First-principles data

Mo Σ3(112) GB + O_i (site 1, 2× cell) was studied in PET-MAD (a learned potential), where its segregation energy per point defect equals -1.88 eV, its interfacial energy of the grain boundary equals -0.648 J/m2 and its excess volume per unit grain boundary area equals 0.269 Å.
Within PET-MAD (a learned potential), a Σ5 twist (100) grain boundary in Cu, second form, with C in hole 1 and C in hole 3 is found to have a segregation energy per point defect of -0.533 eV, an interfacial energy of the grain boundary of 0.521 J/m2 and an excess volume per unit grain boundary area of 0.619 Å.
Sb_Si at the a-Pt0.50Si0.50/Si contact (plane 2, site 4, 4 Si neighbours, sample 2) was studied in PET-MAD (a learned potential, unrelaxed), where its energy change on segregation from the bulk equals -0.301 eV.
Within LDA (VASP, on a learned potential's structure), a Σ = 3 (112) boundary in copper with the atom at its spacious site removed (2-fold cell) is found to have a segregation energy per point defect of -0.168 eV and an interfacial energy of the grain boundary of 1.33 J/m2.
Cu hopping along Si⁰-Si³⁺-S(for O) at a Si(111)/SiO2 interface, model E (entry 33: Si-Si 2.43 Å, Si-O-Si 131°) was studied in r2SCAN (CP2K, on a learned potential's structure), where its reaction energy of the hop equals 0.0785 eV and its energy barrier for the hop equals 0.0785 eV.
the insertion of BCl into H3C-Si(OH)3 was studied in ωB97M-V (PySCF), where its ΔE‡_ins equals 80.90 kJ/mol, its energy of reaction equals -232.26 kJ/mol and its singlet–triplet separation of the inserting reagent equals 253.31 kJ/mol.
the insertion of GaF into the H3Si–SiH3 bond was studied in ωB97M-V (Psi4), where its energy of reaction equals 5.02 kJ/mol and its singlet–triplet separation of the inserting reagent equals 406.72 kJ/mol.
Within PET-MAD (a learned potential), O/Ru(1 ML)/W(110) is found to have an adsorption energy of oxygen at a coverage of 1/4 ML of -3.85 eV, a differential Ead of O (θ from 1/4 to 1/2 ML) of -3.42 eV, an adsorption energy of oxygen on increasing the coverage from 1/2 to 1 ML of -2.89 eV and a wavenumber of the perpendicular mode of adsorbed O at 1/4 ML of 433 1/cm.
Within PET-MAD (a learned potential), a (10-14) grain boundary in Ru, second form, with C in hole 1 and C in hole 3 and S for its tight atom is found to have a segregation energy per point defect of -1.01 eV, an interfacial energy of the grain boundary of -0.155 J/m2 and an excess volume per unit grain boundary area of 0.791 Å.
Within a tunnelling model on r2SCAN (VASP, unrelaxed), S substituting for Si in the film (site 2, 3 Ti and 3 Si neighbors) of the amorphous Ti0.50Si0.50/Si contact (wide sample 1) is found to have a log₁₀ of the contact resistance-area product in Ω·cm² of -9.37.
the Mo Σ3(112) GB with interstitial S at site 1 was studied in PET-MAD (a learned potential), where its segregation energy per point defect equals -1.23 eV and its excess volume per unit grain boundary area equals 1.06 Å.
Within r2SCAN (VASP, relaxed), As_Si at the a-Y0.33Si0.67/Si contact (plane 3, site 3, 4 Si neighbours, sample 4) is found to have an energy change on segregation from the bulk of -0.429 eV, a change in electron Schottky barrier height of -0.644 eV and a volume change on adding the dopant of 5.58 Å^3.
Within r2SCAN (VASP, relaxed), the Ge-site Se impurity in the amorphous overlayer of Ti0.50(Si,Ge)0.50/Si0.5Ge0.5 contact sample #2 (site #2, neighbors Ti ×5, Ge ×2, Si ×1) is found to have an energy change on segregation from the bulk of -2.20 eV, a change in electron Schottky barrier height of -0.0524 eV and a volume change on adding the dopant of 2.63 Å^3.
Within the mean of r2SCAN and BEEF-vdW, O on Rh–Ru–Rh(111) is found to have an adsorption energy of oxygen at a coverage of 1/4 ML of -1.82 eV, a differential Ead of O (θ from 1/4 to 1/2 ML) of -1.15 eV, an adsorption energy of oxygen on increasing the coverage from 1/2 to 1 ML of -0.311 eV and an energy to exchange the top two layers with adsorbed oxygen of -0.11 eV atom⁻¹.
Within r2SCAN (VASP), O2 on a monolayer of Os on Pd(111) at -4.7% strain, with oxygen at 3/4 ML is found to have an O2 dissociation barrier height of 0.54 eV, an E_ads(O2, dissociative) of -3.08 eV and a Φ before O2 adsorption of 6.25 eV.
the insertion of Al(SiH3) into the H3Si–NH2 bond was studied in OrbMol (a learned potential, on PBE0 structures), where its well depth of the reactant complex equals 41.35 kJ/mol, its ΔE‡_ins equals 35.33 kJ/mol and its energy of reaction equals -162.45 kJ/mol.